the dissociation of adsorbed Ta(HBr)(NH2)Br to adsorbed Ta(NH2)Br and HBr on N-terminated ε-TaN(10-11) was studied in rev-vdW-DF2, where its Ta-Br bond length in the transition state (breaking bond) equals 3.39 Å, its ν_imag of the transition state (magnitude, slab frozen) equals 18 cm^-1, its net adsorbate charge at the transition state from Bader analysis equals 0.46 e and its ZPE correction to E_a,fwd equals -0.02 eV.